formula  space group  functional  remark  Hf$_{3}$ZrS$_{5}$Se$_{3}$–Hf$_{3}$ZrTe$_{5}$Se$_{3}$ mixing energy (Cm endmembers as reference) [meV/atom]
Hf3ZrTe3S2Se3  Cm  DFT (PBE)  doubtful: it includes the strain energy of another functional's geometry  4.939